Simulation summary

HSE06 predicts that Rb2RhBr2Cl4 (I4/mmm) has a largest absolute integrated magnetization in any Rh atomic sphere of 0.69 μ_B.
r2SCAN+U predicts that Na3Co(CO3)2Cl (No. 203) has a net magnetization of 0.00 μB/atom.
r2SCAN with HSE06 band edges gives the N_Ga defect in La2GaN3 (No. 15) (remark: further charges may be stable) a charge-state transition level (+3/+2) referenced to the VBM of 0.34 eV, a charge-state transition level (+3/+2) under the CBM of 2.28 eV, a charge-state transition level (0/-2) referenced to the VBM of 1.29 eV and a charge-state transition level (0/-2) under the CBM of 1.33 eV.
r2SCAN+rVV10 with HSE06 band edges gives PbF2(110) on a CaB2O4(001) substrate a conduction band offset ΔE_c (positive if lower in CaB2O4) of -2.06 eV.
HSE06 predicts that Ac3InGa5O14 (No. 150) has a largest absolute integrated magnetization in any O atomic sphere of 0.22 μ_B.
r²SCAN gives Y3RhIr2In3 (P-62m) an Ir NQCC (absolute value) of 558 MHz and a position of the highest-frequency peak in the iridium NQR spectrum of 279 MHz.
r²SCAN gives gold-197 Mössbauer spectra of SrMgAu2Ga (No. 119) a gold quadrupole splitting Δ of 2.11 mm/s, a zz component of the Au electric-field-gradient tensor in its principal axis system of 18.7 ×10²¹ V/m² and a gold electric field gradient (EFG) asymmetry parameter of 0.61.
r²SCAN predicts that Ag2MnInS4 (No. 82) has an rms displacement of S along c at 298 K of 0.138 Å and a r.m.s. amplitude of thermal vibration of S transverse to the c-axis at T = 298 K of 0.134 Å.
r2SCAN+rVV10 with HSE06 band edges predicts that BiAlO3(11-20) on a MgF2(100) substrate (remark: this method missed its lab check) has a conduction band offset ΔE_c (positive if lower in MgF2) of -2.69 eV.
r²SCAN predicts that gold-197 Mössbauer spectra of ScRhCuAu (No. 47) has a gold quadrupole splitting Δ of 2.00 mm/s, a zz component of the Au electric-field-gradient tensor in its principal axis system of 18.6 ×10²¹ V/m² and a gold electric field gradient (EFG) asymmetry parameter of 0.28.
r²SCAN gives La2CoCu3 (No. 25) a smallest spin wave velocity of 33 km/s.
r2SCAN with HSE06 band edges predicts that Nb on Hf's site in Hf2(CN2)N2 (P-3m1) (in equilibrium with the phases into which the crystal would decompose) has a formation energy at the VBM for charge state +1 of -1.46 eV, a formation energy at the VBM for charge state 0 of 1.41 eV, a formation energy at the VBM for charge state -1 of 4.48 eV and a formation energy at the VBM for charge state -3 of 11.40 eV.